When tetragonal GaZn2 [I4/mmm] is calculated with DFT (PBEsol) (remark: doubtful: the k-mesh, or the interpolation on it, may be too coarse), the D(E) averaged from about 0.2 eV below to about 0.2 eV above EF is 0.262 states/eV per atom. We ran rVV10 on gray tin (tin) (remark: doubtful) and found that its D(E) averaged from about 0.2 eV below to about 0.2 eV above EF is 0.111 states/eV per atom. We ran DFT-LDA on cubic titanium carbide and found that its D(E) averaged from about 0.2 eV below to about 0.2 eV above EF is 0.152 states/eV per atom, its ⟨vF⟩ is 5.534 10⁵ m/s, its orientationally averaged unscreened plasma frequency is 3.540 eV and its direction-averaged resistivity scaling figure of merit (ρ0λ) is 24.01 10⁻¹⁶ Ω m². When tetragonal Si4VW [P4/mmm] is calculated with DFT (PBEsol), the D(E) averaged from about 0.2 eV below to about 0.2 eV above EF is 0.311 states/eV per atom, the orientationally averaged unscreened plasma frequency is 3.515 eV, the basal-plane Drude plasma energy ħω_p is 3.908 eV, the unscreened plasma frequency along c is 2.555 eV, the direction-averaged resistivity scaling figure of merit (ρ0λ) is 19.07 10⁻¹⁶ Ω m² and the ab-plane ρ × λ is 15.91 10⁻¹⁶ Ω m².